Q: What does DFT (r2SCAN) give for an O atom (bonded to 2 Ga and 1 Zn at 1.85 to 1.96 Å) in non-crystalline Ga-Zn oxide of metal composition Ga:Zn = 1:1 (quenched, defect-free, sample ID 4) (remark: such values missed their lab check; a learned potential made the glass)?
A: The ¹⁷O C_Q is 5.80 MHz and the electric-field-gradient (EFG) asymmetry η is 0.68.

Task: estimate the r2SCAN-D4/SMD//B3LYP-D4 result for aqueous-phase rupture of the Si–H bond of SiF3-H by the OH⁻ anion, with the N(CH3)4⁺ cation (3 extra explicit H2O, [preassociated etchant] = 1 M, associative mechanism) (remark: this method missed its lab check; another path, with a much lower barrier, may be taken instead).
Answer: Gibbs energy of activation at 25 °C taken as the largest increase from the reactants or any preceding minimum 81.1 kJ mol⁻¹ and log10 of the Eyring rate constant per bond (s⁻¹) at 25 °C and 1 M preassociated etchant -1.4

Q: What does DFT (r2SCAN) give for the titanium–nitrogen complex (Ti_Ga–N_O) in β-Ga2O3 [C2/m] (0 charge state, O site with CN = 3 and Ga site with CN = 6, Cs symmetry)?
A: The N–Ti bond length at the defect is 1.793 angstrom and the total spin magnetic moment is 0 μ_B.

Q: What does LAK on r2SCAN geometries give for a Ga atom (bonded to 4 O; 3.73 Å from the defect) at interstitial H (charge +1; as a hydroxyl; nearest metals Zn at 2.4 Å, In at 2.6 Å, In at 2.7 Å, In at 2.8 Å and In at 3.4 Å) in amorphous 3:1:1 indium-gallium-zinc oxide (remark: such values missed their lab check; a learned potential made the glass)?
A: The C_Q(⁷¹Ga) is -16.9 MHz.

Task: estimate the HSE06-D3(BJ)//r2SCAN+rVV10 result for the reaction O-V(C5H5)* + H2O → O-V(OH)* + CpH (co-reactant's ligand exchange; following O-H* + VCp2 → O-V(C5H5)* + CpH; the grafted V is bonded to one O and one OH of the surface) on hydroxylated α-cristobalite SiO2(101) with 4.9 single silanols per nm² (A = 1.63 nm² per surface cell) (remark: r2SCAN+rVV10 missed its lab check on barriers; a lower path may exist).
Answer: E_a from the adsorbed state 1.30 eV, TS energy vs. separated reactants 0.47 eV, reverse reaction barrier measured from an intermediate 0.84 eV and overall energy barrier including desorption (largest rise from any state to a later one) 1.81 eV

Task: estimate the RPBE ΔSCF on r2SCAN+rVV10 geometries result for an O atom (bonded to C; O-C 1.15 Å; one of 2 alike) of intact adsorbed Mo(CO)6 on clean (001) face of TiSi2 in the C54 structure (coverage = 0.64/nm2) (remark: its lab check passed, but had no case like this; the thin slab distorts; the surface is metastable, as it has a lower form; at best metastable, as a reacted form is lower; a charge-transfer final state, so the main line may lie higher).
Answer: BE(O 1s) relative to the Fermi edge with single-line experimental calibration 532.65 eV

Q: What does DFT (r2SCAN) give for diffusion of the interstitial H along the coincidence interface of tetragonal MoSi2(110) with N-terminated TiN(111) (matched at 4:9 surface cells, rotated by 0.1°, TiN strained by 0.9% and 0.6%) (remark: this method missed its lab check; an idealized interface)?
A: The segregation energy relative to the same defect in bulk MoSi2 (negative = favourable) is -1.34 eV.

Q: What does DD-RSH-CAM give for a cobalt-on-yttrium substitution in YAG (Y3Al5O12)?
A: The Co–O nearest-neighbour bond length for charge +2 is 1.94 angstrom, the Co dopant offset from the lattice site at q = +2 is 0.72 angstrom, the Co–O nearest-neighbour bond length for charge +1 is 1.91 angstrom, the Co dopant offset from the lattice site at q = +1 is 0.71 angstrom, the Co–O nearest-neighbour bond length for charge 0 is 2.02 angstrom and the Co dopant offset from the lattice site at q = 0 is 0.53 angstrom.

Task: estimate the hybrid DFT (HSE06) result for the indium–gallium complex (In_Sn–Ga_Sn) in cassiterite (SnO2) (lowest-energy structure taken separately for each charge) (remark: the supercell may bias an open shell's anisotropy; not checked against measurements).
Answer: ∂E^f/∂ε_biax, (001) plane, tensile ε > 0, q = -1, E_F = VBM -41 meV/% and slope of defect formation energy vs. tensile strain, uniaxial stress along [100], charge -1, Fermi level at the valence band edge -9 meV/%

Task: estimate the DFT-PBEsol result for the band of the symmetric Ga-C stretch of CH3 bonded to Ga (one mode per cell) at the reacting site after the step GaMe3 → GaMe2* + Me* on clean Ir(111) (in-plane cell area of 1.0 nm²) (remark: the product may have lower forms).
Answer: mean bond distance of the stretching bonds 1.986 angstrom

Task: estimate the HISS result for a vanadium-on-magnesium substitution in rock-salt MgO (spin-polarized, total moment 2 μB at charge state +1 and 3 μB at charge state 0) (remark: such values missed their lab check).
Answer: free-to-bound emission linewidth at 0 K (electron capture in charge state +1) 0.80 eV and full width at half maximum of the emission band at 0 K for hole capture at charge 0 0.78 eV

Q: What does r2SCAN+rVV10//rev-vdW-DF2 give for Al(C2H5)3* → Al(C2H5)2* + C2H5* on the Al/Rh-terminated RhAl(110) surface with 15.8 preadsorbed Al atoms/nm² (in-plane cell area 1.01 nm²) (remark: the same calculation in rev-vdW-DF2 missed its lab check on clean surfaces' barriers; the surface itself rearranges)?
A: The intrinsic activation energy of the surface step, from the adsorbed reactant is 0.05 eV, the transition-state energy relative to the gas-phase reactant is -1.34 eV and the E_TS(covered) − E_TS(clean), both relative to the gas phase is 0.50 eV.

Task: estimate the optB88-vdW//rev-vdW-DF2 result for the reaction AlH(CH3)2* → AlH(CH3)* + CH3* on Al/Sc-terminated Al3Sc(111) precovered with 8.6 Br per nm² (1.16 nm² cell) (remark: this method puts whole depositions too far uphill; an adsorbed state may be short-lived).
Answer: reaction energy with each species adsorbed separately 0.79 eV

Q: What does rev-vdW-DF2 give for parallel bilayer BN on the sliding pathway with initial state Ab Bc and final state Ab Ca (in-plane lattice strained -1% along both axes, site letters run upward, cations lowercase and anions uppercase) (remark: not checked against measurements)?
A: The interlayer shear strength is 259 MPa.

Q: What does HISS give for the tungsten–tin complex (W_In–Sn_Ga) in monoclinic InGaZnO4 [P2/m] (cations ordered, In site, first shell of 6 O with mean distance 2.19 Å, m_tot = 1 μB at q = +3 and 2 μB at q = +2) (remark: the same atoms are lower as another defect; the pair isn't bound at some charges; such barriers missed their lab check, and real ones can be far lower)?
A: The Marcus barrier for electron capture in charge state +3 is 0.01 eV and the activation barrier for capture of a hole at charge +2, Marcus model is 0.63 eV.

Task: estimate the harmonic transition-state theory on rev-vdW-DF2 result for the reaction Ru(acac)3* → Ru(CH3C(O)CC(CH3)O)(acac)2* + H* on Al-terminated RuAl(100) precovered with 2.5 CH3 per nm² (1.61 nm² cell, acac: acetylacetonate) (remark: this method missed its lab check on clean surfaces' barriers; any barrier to entering the layer is left out; may be too fast, as any rise to the separated fragments isn't counted).
Answer: common logarithm of the reaction probability per surface collision from the gas phase at 300 °C, layer blocking not included 0.0